DFT results

SrPb$_2$Sb$_2$ (#166) by mBEEF => mean atomic volume 35 Å^3/atom
Bi$_2$RuTiO$_6$ (#12) by DFT (LDA) => DOS within ~0.2 eV of E$_F$ 0.372 states/eV per atom
BaCaHf$_2$O$_6$ (#123) by v2-sregTM => average electron effective mass 0.49 m₀
Ti$_3$Si$_5$Ge (#5) by DFT-PBEsol => DOS within ~0.2 eV of E$_F$ 0.420 states/eV per atom, shear modulus (VRH average) 120.3 GPa, modulus of elasticity (Hill average) 284.7 GPa, Poisson's ratio (Hill) 0.183, longitudinal sound velocity v$_l$ (polycrystalline) 8.149 km s⁻¹, transverse elastic wave velocity in the polycrystal 5.076 km s⁻¹
Mg$_4$Zn$_2$Se$_5$Te (#156) by DFT-r2SCAN => harmonic average of the effective mass of holes over crystal directions 0.514 m₀
Y2TeS (P63/mmc) by PET-MAD-S 1.6 (machine-learned potential) => shear modulus (VRH average) 42.88 GPa, modulus of elasticity (Hill average) 107.0 GPa, c$_{11}$ 113.6 GPa, c$_{12}$ 43.01 GPa, c$_{13}$ 51.30 GPa, c$_{33}$ 119.6 GPa
KErO$_2$ (#166), +0.8% [0001] uniaxial strain by DFT-r2SCAN => largest local spin magnetic moment μ$_{spin}$ 2.922 μ_B
TiPdGe (#62), (100) plane strained biaxially by -1.5%, remaining dimensions unchanged by vdW-DF3-opt1 => DOS within ~0.4 eV of E$_F$ 0.448 states/eV per atom
Cu6Sn (R-3m) by BEEF-vdW => E$_{form}$ 0.0 eV atom⁻¹
TiS$_2$ (#166) by DFT-HSE06 => calculated energy gap 0.7 eV [experiment: TiS2 (1T, P-3m1): band gap = 0.17 eV]
Ga$_8$Bi$_4$As$_3$Sb (#156) by r2SCAN+D3(BJ) => calculated energy gap 0.0 eV
Y3InN2 (P63/mmc), at 12 GPa by DFT-r2SCAN => DOS within ~0.4 eV of E$_F$ 0.315 states/eV per atom